Q: What does r2SCAN give for LuSc₁₅Ge₁₆O₅₆ (R3̄m)?
A: The cell volume per atom is 10.1 Å^3/atom.

Q: What does r²SCAN+rVV10 give for PbIn4Te7 (Pmn21)?
A: The mass per unit volume is 5.75 g/cm³, the energy relative to competing phases is 28 meV per atom and the atomisation energy per atom is 3.01 eV/atom.

Q: What does HSEsol give for MgTeO₄ (P2₁/c)?
A: The magnetic moment is 0.00 μB per atom.

Task: estimate the HSE06 result for zirconium nitride fluoride (Pmmn).
Answer: calculated minimum direct band gap 3.12 eV and calculated band gap including spin-orbit coupling 3.08 eV

Q: What does r²SCAN+rVV10 give for the (112̄3) face of ZnAlSbTe (R3m) (remark: may be polar)?
A: The surface energy σ is 0.75 J m-2.

Task: estimate the r2SCAN result for Mn₃CoSi (P2₁3).
Answer: formation energy per atom -0.28 eV/atom

Task: estimate the HSE06 result for RaSrNb₄N₈ (P3̄1m).
Answer: calculated Eg 3.27 eV

Q: What does r²SCAN+rVV10 give for Ba₆AgIn₃ (Amm2) (remark: the magnetic order is undecided)?
A: The magnetic moment is 0.05 μB per atom.

Task: estimate the HSE06+D3 result for Bi₂SnTe₄ (R3̄m).
Answer: cell volume per atom 31.9 Å^3/atom

Task: estimate the derived from a search for surface states (r²SCAN) result for Sr2CaWO6 (P21/c) (remark: may differ on a face or cut of like energy).
Answer: semilocal Eg(surface)/Eg(bulk) 82 %

Q: What does r2SCAN give for La₃As₄ (I4̄3d)?
A: The cell volume per atom is 26.7 Å^3/atom.

Task: estimate the r2SCAN result for Hf₅Re₄In (P4/mmm).
Answer: mass per unit volume 15.90 g/cm³, energy relative to competing phases 12 meV per atom, atomisation energy per atom 6.81 eV/atom and Fermi-level density of states 0.54 per eV per atom